First-principles data

PBEsol+D3 run on MgCd2Zn2O5 [I-4m2], neutral vacancy on the O sublattice (V_O) (next to 4 Zn), 50-atom simulation cell, with respect to the elemental phases (remark: doubtful: it includes the strain energy of another functional's geometry) finished: E_form = 4.06 eV
DFT-PBEsol run on Ca2Mn2O2SSe [P1], neutral vacancy on the O sublattice (V_O) (site 2 of 2), 32-atom simulation cell, with respect to the elemental phases (remark: doubtful: it relaxed to a cell whose proportions differ from the given one's by over 8%) finished: E_form = 5.24 eV
vdW-DF-cx run on Ti5Pt4NiGe5 [Cm], neutral Ge vacancy (site 2 of 5), 45-atom cell, from the pure elements (remark: doubtful: it includes the strain energy of another functional's geometry) finished: E_form = 4.26 eV
DFT-PBEsol run on La6YAl [P4/mmm], neutral Al vacancy, 32-atom cell, from the pure elements finished: E_form = 2.27 eV
DFT-HSE06 run on Ta2NbN3 [P63/mmc], neutral vacancy on the Ta sublattice (V_Ta), 48-atom simulation cell, with respect to the elemental phases (remark: doubtful: it includes the strain energy of another functional's geometry) finished: E_form = 3.14 eV
DFT-r2SCAN run on CuH3NCl [I213], neutral N on the Cl site (N_Cl), 48-atom simulation cell, with respect to the elemental phases finished: E_form = 5.38 eV
r2SCAN+SOC run on Ta3W2Mo3P8 [Pm], neutral W on the Ta site (W_Ta) (site 2 of 3), 32-atom simulation cell, with respect to the elemental phases (remark: doubtful: it includes the strain energy of another functional's geometry) finished: E_form = 1.21 eV
DFT-r2SCAN run on WMoSSe3 [P21/m], neutral S on the W site (S_W), 24-atom simulation cell, with respect to the elemental phases (remark: doubtful: it includes the strain energy of another functional's geometry) finished: E_form = 5.52 eV
DFT-PBEsol run on Pd3NiS4 [P42/m], neutral vacancy on the Pd sublattice (V_Pd) (site 1 of 2), 32-atom simulation cell, with respect to the elemental phases finished: E_form = 2.34 eV
r2SCAN+D3(BJ) run on Cs2Cd2SPo2 [C2/m], neutral Cd interstitial (Cd_i), 28-atom simulation cell, with respect to the elemental phases finished: E_form = 1.51 eV
MACE-MPA-0 (machine-learned potential) run on In2Al2AsSb3 [P1], neutral vacancy on the Al sublattice (V_Al) (next to 2 As and 2 Sb), 32-atom simulation cell, with respect to the elemental phases finished: E_form = 1.47 eV
DFT-r2SCAN run on BaAlGe [P-6m2], neutral vacancy on the Ba sublattice (V_Ba), 24-atom simulation cell, with respect to the elemental phases (remark: doubtful: it includes the strain energy of another functional's geometry) finished: E_form = 2.76 eV
SevenNet-l3i5 (machine-learned potential) run on AgBGeO4 [I-4], neutral vacancy on the Ag sublattice (V_Ag), 28-atom simulation cell, with respect to the elemental phases finished: E_form = 0.30 eV
DFT-PBEsol run on RbKAgP [Amm2], neutral Ag on the Rb site (Ag_Rb), 32-atom simulation cell, with respect to the elemental phases finished: E_form = 1.25 eV
optB88-vdW run on IrAsTe [Pmn21], neutral vacancy on the As sublattice (V_As), 24-atom simulation cell, with respect to the elemental phases (remark: doubtful: it includes the strain energy of another functional's geometry) finished: E_form = 3.16 eV
DFT-PBEsol run on Ir4Pt5 [I4/mmm], neutral vacancy on the Pt sublattice (V_Pt) (next to 4 Ir and 8 Pt), iridium-rich, 27 atoms/cell finished: E_form = 1.24 eV